{"compound": "dissociative electron capture by gaseous CHF2CF2CHF2 to form the CHF2CF2⁻ anion and neutral CHF2", "system": "parent molecule: 1,1,2,2,3,3-hexafluoropropane", "method": "B2GP-PLYP-D3(BJ)//ωB97X-D3(BJ)", "remark": "not checked against measurements", "thermochemical threshold energy at 0 K [eV]": 2.30}
{"compound": "[Ru(C3H2O4)(H2O)4]⁺(aq)", "system": "octahedral, doublet, ligand bound by 2 carboxyl O; ligand, in any protonation state: malonate", "method": "B3LYP-D4/C-PCM with no outer waters", "highest harmonic wavenumber [cm-1]": 3790}
{"compound": "bare Mo(110)", "system": "surface Mo atom (bonded to 10 Mo, and to 2 C and Ru of the adsorbate; 0.1 Å above the adsorbate-free surface's top heavy atom; one of 2 alike) beside intact adsorbed RuCp2, coverage 0.89 per nm²", "method": "PBEsol ΔSCF on r2SCAN+rVV10 geometries", "remark": "its lab check passed, but had no case like this; partly dissociated, with a bond stretched by over 18%", "core-level Mo 3d5/2 binding energy (from the Fermi level, calibrated to one measured line) [eV]": 227.80, "core-level Mo 3d5/2 binding-energy shift (relative to the substrate's own line) [eV]": -0.09}
{"compound": "reactant-side complex (gas-phase ligand exchange, TaI5 + AlH(CH3)2 → TaHI4 + Al(CH3)2I)", "system": "singlet", "method": "PW6B95-D3(BJ)//ωB97X-D3(BJ)", "remark": "not checked against measurements", "enthalpy at 298 K relative to the separated reactants [kJ/mol]": -38.9}
{"compound": "reaction between HCl and In(OH)2(OGa(OH)2(H2O))(H2O) in water yielding Ga(OH)3(H2O) and InCl(OH)2(H2O)", "system": "undissociated molecules at 1 mol/L in pure water, no explicit solvent", "method": "ωB97M-V/SMD//B3LYP-D4", "remark": "checked against only a few measurements", "Gibbs energy of reaction at 25 °C [kJ/mol]": -56.2, "electronic energy of reaction [kJ/mol]": -33.6}
{"compound": "interstitial B at the (112)[1-10] symmetric tilt grain boundary in C11b MoSi2", "system": "4.89 solute atoms per nm²", "method": "r2SCAN", "shortest B-Mo distance [Å]": 2.21, "shortest B-Si distance [Å]": 2.22, "expansion normal to the boundary, relative to the clean one [Å]": 0.11}
{"compound": "two-atom system of uncharged Mn and Hf in free space", "system": "lowest electronic state found, head-on collision, by centre-of-mass energy", "method": "scalar-relativistic r2SCAN", "remark": "not checked against measurements; lacks spin-orbit coupling, which matters here", "distance of closest approach (at 1 eV) [Å]": 1.669, "distance of closest approach (at 3 eV) [Å]": 1.579, "distance of closest approach (at 10 eV) [Å]": 1.420, "distance of closest approach (at 30 eV) [Å]": 1.247, "distance of closest approach (at 100 eV) [Å]": 1.030}
{"compound": "gas-phase reaction SbCl3(SMe2) → SbCl3 + Me2S", "method": "ωB97M-V//PBE0-D3(BJ)", "remark": "not checked against measurements", "bond dissociation enthalpy at 298 K [kJ/mol]": 37.6, "Gibbs energy of reaction at 298 K and 1 bar [kJ/mol]": -5, "Gibbs energy of reaction at 500 K and 1 bar [kJ/mol]": -37, "Gibbs energy of reaction at 700 K and 1 bar [kJ/mol]": -69}